First-principles data

We ran DFT-r2SCAN on Ni6Cu5Ga (space group Immm) and found that its (ρλ)_max (worst transport axis) is 10.8 ×10⁻¹⁶ Ω m².
We ran DFT-r2SCAN on Zr2FeAs (space group P21/m) and found that its (ρλ)_max (worst transport axis) is 45.7 ×10⁻¹⁶ Ω m².